Computed values

## Ge5TeY8 (No. 82), neutral Te self-interstitial, simulation box of 28 atoms
r²SCAN results
near-Fermi-level density of states (DOS, window half-width ≈ 0.4 eV): 0.592 states/eV per atom